Calculated properties

rev-vdW-DF2 run on bare tetragonal SrTiO3(001), SrO-ended, ordered monolayer of the sulfonic acid C4H10O3S (R-SO3H → RSO3* + H*, R = butyl, H* on a surface anion), 3.3 molecules per nm², 1 per cell (remark: this kind of calculation missed its lab check; such changes were mostly too negative) finished: change in work function on coating (the step in the vacuum level, with no band bending) = 1.11 eV